Computed values

When AlAsO4 [P1] is calculated with r2SCAN, the energy relative to the C2221 order is 170.3 meV/atom.
When Hf3NbCN3 [Amm2] is calculated with PBEsol (remark: doubtful: two programs disagree under PBEsol), the bulk modulus is 283 GPa.
When BiNbO4 [P-1] (-1% biaxial strain in the (010) plane) is calculated with PBEsol (remark: doubtful), the hole mass (harmonic mean over directions) is 1.270 m_e.
When Ba$_4$Ge$_9$Sn$_3$ [Cm, no. 8] (-0.8% uniaxial strain along [001]) is calculated with HSE06, the volume is 26 Å³/atom.
We ran HSE06 on Ag$_3$NbSeTe$_3$ [Ima2, no. 46] (Cm order with 42% unlike pairs) and found that its density is 5.493 g/cm³, its mean distance to the nearest neighbour is 2.623 Å, its lattice constant a is 8.956 Å, its lattice constant b is 9.228 Å and its lattice constant c is 12.85 Å.
When BaSrGeS4 [P21/m] (-2.4% uniaxial strain along [100], other dimensions held) is calculated with MACE-MPA-0 (machine-learned potential), the energy relative to the unstrained cell is 3.027 meV/atom and the uniaxial stress, positive in tension is -1.485 GPa.
We ran HSE06 on Pd$_8$Sc [I4/mmm, no. 139] and found that its density of states within about 0.2 eV of the Fermi level is 0.675 states/eV per atom.
When HgIn7 [Fm-3m] is calculated with SevenNet-l3i5 (machine-learned potential), the formation energy is 0.0 eV/atom.
We ran HSE03 on Hf$_4$MoS$_8$Te$_2$ [P3m1, no. 156] and found that its calculated band gap is 0.0 eV.
We ran r2SCAN on NiTa$_7$ [I4/mmm, no. 139] (at 4.5 GPa) and found that its density of states within about 0.2 eV of the Fermi level is 0.683 states/eV per atom.
We ran r2SCAN+D3(BJ) on Nb$_2$S$_7$SeW$_2$ [P3m1, no. 156] and found that its lattice constant a is 3.260 Å, its lattice constant c is 24.71 Å, its density is 6.256 g/cm³ and its mean distance to the nearest neighbour is 2.447 Å.
When V5Ru3 [P4/mmm] is calculated with r2SCAN, the density is 8.752 g/cm³, the mean distance to the nearest neighbour is 2.571 Å, the lattice constant a is 2.964 Å, the lattice constant c is 12.05 Å and the mean distance from the V site to its first shell of neighbours is 2.727 Å.